DFT results

When an In atom (bonded to 5 O at 2.07 to 2.34 Å) in amorphous InGaZnO4 (defect-free, quenched sample 8) is calculated with r²SCAN with semicore states (remark: such values missed their lab check, which had only other elements; a learned potential made the glass), the ¹¹⁵In nuclear quadrupole coupling constant (C_Q) is 275 MHz.